First-principles data

Crystal & Symmetry & Theory & Relative mass loss Δm/m$_{0}$ for the first Zn removal step [%] \\
\hline
Zn$_{3}$Rh$_{4}$Ge & Im$\bar{3}$m & r2SCAN meta-GGA & 28.8 \\